Crystal & Space group & Theory & Remark & Result \\
\hline
TiCuAl & Cmcm, orthorhombic & DFT (r2SCAN) & - & elastic constant (C44) 82.0 GPa; elastic constant (C55) 74.6 GPa; elastic constant (C66) 117 GPa \\
AlSeBr$_7$ & Pc, monoclinic & r²SCAN+rVV10 & - & elastic constant (C46) 2.6 GPa \\
wolframite NiWO$_4$ & - & r²SCAN+U & - & elastic constant (C11) 245 GPa; elastic constant (C12) 130 GPa; elastic constant (C13) 122 GPa; elastic constant (C22) 269 GPa; elastic constant (C23) 120 GPa; elastic constant (C33) 331 GPa \\
Ca(BF4)F & C2/c & DFT (r2SCAN) & elastically unstable & elastic constant (C44) -0.7 GPa; elastic constant (C55) 35.4 GPa; elastic constant (C66) 4.7 GPa; elastic constant (C15) -23.0 GPa; elastic constant (C25) -0.1 GPa; elastic constant (C35) 9.7 GPa \\
BaGa2Te4 & I422 & r²SCAN+rVV10 & - & elastic constant (C11) 40.9 GPa; elastic constant (C12) 17.6 GPa; elastic constant (C13) 15.9 GPa; elastic constant (C33) 64.5 GPa; elastic constant (C44) 18.4 GPa; elastic constant (C66) 15.5 GPa \\
Ca$_3$Ag$_2$Al$_9$ & Immm, orthorhombic & DFT (r2SCAN) & - & elastic constant (C11) 134 GPa; elastic constant (C12) 51.0 GPa; elastic constant (C13) 28.2 GPa; elastic constant (C22) 119 GPa; elastic constant (C23) 32.2 GPa; elastic constant (C33) 125 GPa \\
Sc$_8$Ge$_3$SiTe$_4$ & R-3m, rhombohedral & DFT (r2SCAN) & - & elastic constant (C11) 129 GPa; elastic constant (C12) 40.0 GPa; elastic constant (C13) 47.2 GPa; elastic constant (C33) 120 GPa; elastic constant (C44) 54.6 GPa; elastic constant (C14) -14.8 GPa \\
Sc$_2$Pd$_6$B & R-3m, rhombohedral & DFT (r2SCAN) & - & elastic constant (C11) 251 GPa; elastic constant (C12) 131 GPa; elastic constant (C13) 129 GPa; elastic constant (C33) 219 GPa; elastic constant (C44) 22.8 GPa; elastic constant (C14) -12.5 GPa \\